Calculated properties

CaAg5Zn2 in Immm; r²SCAN; mean Bader charge (Ca) 1.43 e; mean Bader charge (Ag) -0.28 e; mean Bader charge (Zn) 0.00 e
Cs2K2HgAs2 in R-3m; r2SCAN+rVV10; electrons per atom (filled shells, As 4s) 1.8; band centre from the valence band top (filled shells, As 4s) -9.46 eV; electrons per atom (filled shells, As 4p) 4.6; band centre from the valence band top (filled shells, As 4p) -0.92 eV
PtO2 in P63mc; r2SCAN+rVV10 shifted to the HSE06 gap; onset of direct absorption at 1 per μm 3.66 eV; calculated onset above band gap 0.61 eV; onset of direct absorption at 10 per μm 3.83 eV; direct absorption at 589 nm 0.00 per μm; efficiency of an ideal solar cell 0.5 μm thick by direct absorption 0.6 %
K2Pt(NO2)4Br2 in P21/c; r²SCAN; electrons per atom (filled shells, Br 4p) 5.4; band centre from the valence band top (filled shells, Br 4p) -1.27 eV; electrons per atom (filled shells, O 2p) 4.4; band centre from the valence band top (filled shells, O 2p) -3.69 eV